Simulation summary

According to r2SCAN, Y4MnN5 [I4/m] has an average volume per atom of 13.8 Å3/atom.

At the r2SCAN level, Ga [R-3m, rhombohedral] (without spin polarization) shows a formation enthalpy of 0.08 eV atom⁻¹.